First-principles data

GaAl4As5 (space group I-4), (100) surface, 18.0 Å film | PBE | electron affinity χ 4.31 eV
half-Heusler LiZnN(110) surface, film thickness 5.2 Å | HSE06@PBE | electron affinity χ 3.50 eV
beta-AlGaO₃(100) surface, film thickness 10.4 Å | PBE | electron affinity χ 4.29 eV
wurtzite GaP(112̄0) surface (space group #186), film thickness 7.7 Å | MS2 | electron affinity χ 3.77 eV [expt.: GaP (cubic, F-43m): electron affinity 4 eV]
SnCO₄(100) surface (space group #82), film thickness 9.7 Å | HSE06@PBE | electron affinity χ 5.96 eV
ordered HgS₀.₅Te₀.₅(112̄0) surface (space group #160), film thickness 4.4 Å | LDA | electron affinity χ 3.98 eV
AlTaO₄(001) surface (space group #12), film thickness 18.6 Å | TPSS | electron affinity χ 3.01 eV
ZnSiN₂(112̄0) surface (space group #160), film thickness 9.3 Å | PBE+D3(BJ) | electron affinity χ 4.26 eV
LaYO₃(010) surface (space group #12), film thickness 7.6 Å | PBE | electron affinity χ 1.30 eV
wurtzite AlP(112̄0) surface, film thickness 9.7 Å | r²SCAN+D3(BJ) | electron affinity χ 3.84 eV
Li₂MnO₂(0001) surface (space group #164), film thickness 15.7 Å | PW91 | electron affinity χ 0.63 eV
Ga₂CO(112̄0) surface (space group #160), film thickness 9.9 Å | r²SCAN | electron affinity χ 4.38 eV